{"formula": "RbReO4", "sg": "I41/a", "case": "temperature: 300", "xc": "Boltzmann equation in PET-MAD, on a structure that the potential relaxed and DFT didn't", "average phonon linewidth-to-frequency ratio at 300 K from the Boltzmann transport equation with a machine-learned interatomic potential [%]": 13.4}